Calculations on the vapor-phase conversion of TaH(CH<sub>3</sub>O)<sub>4</sub> and AlH<sub>3</sub> into TaH<sub>2</sub>(CH<sub>3</sub>O)<sub>3</sub> and AlH<sub>2</sub>(CH<sub>3</sub>O) by exchange of ligands with PW6B95-D3(BJ)//ωB97X-D3(BJ) (remark: not checked against measurements) yield a ΔH<sub>r</sub>(T = 298 K) of 11.3 kJ mol⁻¹. Calculations on the vapor-phase conversion of SiH<sub>2</sub>ICH<sub>2</sub>CH<sub>3</sub> and Zn(C<sub>2</sub>H<sub>5</sub>)<sub>2</sub> into SiH<sub>2</sub>(CH<sub>2</sub>CH<sub>3</sub>)<sub>2</sub> and Zn(C<sub>2</sub>H<sub>5</sub>)I by exchange of ligands with PW6B95-D3(BJ)//ωB97X-D3(BJ) (remark: not checked against measurements) yield a ΔH<sub>r</sub>(T = 298 K) of -99.1 kJ mol⁻¹. Calculations on ReCl<sub>5</sub> + HN(CH<sub>3</sub>)<sub>2</sub> → Re(N(CH<sub>3</sub>)<sub>2</sub>)Cl<sub>4</sub> + HCl (protonolysis, gas phase) with PBE0-D3(BJ)//ωB97X-D3(BJ) (remark: the same calculation in ωB97M-V missed its lab check on transition metals' reaction enthalpies; strong spin-orbit coupling is left out) yield a ΔH<sub>r</sub>(T = 298 K) of -58.8 kJ mol⁻¹. Calculations on the gas-phase abstraction Ru(Me-amd)2(CO)2 + CH3 → Ru(CH3NC(CH3)NCH2)(Me-amd)(CO)2 + CH4 (Me-amd: N,N'-dimethylacetamidinate) with PW6B95-D3(BJ)//ωB97X-D3(BJ) (remark: the same calculation in ωB97M-V missed its lab check on transition metals' reaction enthalpies) yield a ΔH<sub>r</sub>(T = 298 K) of -94.5 kJ mol⁻¹. Calculations on the gas-phase reaction Cu[MeC(NMe)2] + NH<sub>2</sub> → Cu(CH<sub>3</sub>NC(CH<sub>2</sub>)NCH<sub>3</sub>) + NH<sub>3</sub> (Me-amd: N,N'-dimethylacetamidinate) with PW6B95-D3(BJ)//ωB97X-D3(BJ) (remark: the same calculation in ωB97M-V missed its lab check on transition metals' reaction enthalpies) yield a ΔH<sub>r</sub>(T = 298 K) of -45.9 kJ mol⁻¹. Calculations on the gas-phase protolysis TaBr2F3 + HF → TaBrF4 + HBr with PBE0-D3(BJ)//ωB97X-D3(BJ) (remark: the same calculation in ωB97M-V missed its lab check on transition metals' reaction enthalpies) yield a ΔH<sub>r</sub>(T = 298 K) of -27.8 kJ mol⁻¹. Calculations on the gas-phase protolysis NbH3Cp2 + HI → NbH3CpI + CpH with PW6B95-D3(BJ)//ωB97X-D3(BJ) (remark: the same calculation in ωB97M-V missed its lab check on transition metals' reaction enthalpies) yield a ΔH<sub>r</sub>(T = 298 K) of 94.8 kJ mol⁻¹. With PBE0-D3(BJ)//ωB97X-D3(BJ), we obtain for the vapor-phase conversion of MoH(O)<sub>2</sub>F and SiH<sub>4</sub> into MoH<sub>2</sub>(O)<sub>2</sub> and SiH<sub>3</sub>F by exchange of ligands (remark: not checked against measurements) a ΔH<sub>r</sub>(T = 298 K) of 32.4 kJ mol⁻¹. With PBE0-D3(BJ)//ωB97X-D3(BJ), we obtain for the gas-phase oxidative addition Rh(EtCp) + CH3CH2I → Rh(C2H5)(EtCp)I (remark: the same calculation in ωB97M-V missed its lab check on transition metals' reaction enthalpies) a ΔH<sub>r</sub>(T = 298 K) of -270.9 kJ mol⁻¹. Calculations on the gas-phase ligand exchange SnCl2 + Si(CH3)3(N(CH3)2) → Sn(N(CH3)2)Cl + SiCl(CH3)3 with PW6B95-D3(BJ)//ωB97X-D3(BJ) (remark: not checked against measurements) yield a ΔH<sub>r</sub>(T = 298 K) of 16.5 kJ mol⁻¹. Calculations on the gas-phase protolysis Mo((CH3)3CN)2Cl2 + HCOOH → Mo((CH3)3CN)2(HCOO)Cl + HCl with PBE0-D3(BJ)//ωB97X-D3(BJ) (remark: the same calculation in ωB97M-V missed its lab check on transition metals' reaction enthalpies) yield a ΔH<sub>r</sub>(T = 298 K) of 29.1 kJ mol⁻¹. With PBE0-D3(BJ)//ωB97X-D3(BJ), we obtain for the gas-phase abstraction WF6 + GeH3 → WF5 + GeH3F (remark: the same calculation in ωB97M-V missed its lab check on transition metals' reaction enthalpies; strong spin-orbit coupling is left out) a ΔH<sub>r</sub>(T = 298 K) of -25.1 kJ mol⁻¹. With PW6B95-D3(BJ)//ωB97X-D3(BJ), we obtain for the gas-phase proton-transfer reaction GeCl<sub>2</sub>(NH<sub>2</sub>)<sub>2</sub> + NH<sub>3</sub> → GeCl(NH<sub>2</sub>)<sub>3</sub> + HCl a ΔH<sub>r</sub>(T = 298 K) of 58.9 kJ mol⁻¹. With r²SCAN-D4//ωB97X-D3(BJ), we obtain for gas-phase SiH<sub>2</sub>Cl<sub>2</sub> addition to Nb((CH<sub>3</sub>)<sub>3</sub>CN)(N(CH<sub>3</sub>)<sub>2</sub>)3 forming Nb(SiH<sub>2</sub>ClNC(CH<sub>3</sub>)<sub>3</sub>)(N(CH<sub>3</sub>)<sub>2</sub>)3Cl (remark: not checked against measurements) a ΔH<sub>r</sub>(T = 298 K) of -86.2 kJ mol⁻¹. Calculations on the gas-phase proton-transfer reaction Ta(CH<sub>3</sub>O)<sub>2</sub>(OH)<sub>3</sub> + H<sub>2</sub>O → Ta(CH<sub>3</sub>O)(OH)<sub>4</sub> + CH<sub>3</sub>OH with PW6B95-D3(BJ)//ωB97X-D3(BJ) (remark: the same calculation in ωB97M-V missed its lab check on transition metals' reaction enthalpies) yield a ΔH<sub>r</sub>(T = 298 K) of 15.7 kJ mol⁻¹.